Calculated properties

Q: What does HSE06 give for titanium tungsten aluminum carbide (TiW2AlC2) [P6_3/mmc, no. 194] (ε_biax = +3% in the (0001) plane)?
A: The calculated band gap is 0.0 eV.

Q: What does DD-RSH-CAM give for SrTiO3 [R3c]?
A: The calculated band gap is 4.5 eV.
In the lab, SrTiO3 (perovskite, Pm-3m) shows a band gap of 3.26 eV.

Task: estimate the HSE06@PBE result for TlLiGeF6 [F-43m, no. 216].
Answer: calculated band gap 5.7 eV

Task: estimate the DD-r²SCANH result for LaSH [P-6m2, no. 187] (at p = 6 GPa).
Answer: calculated band gap 3.1 eV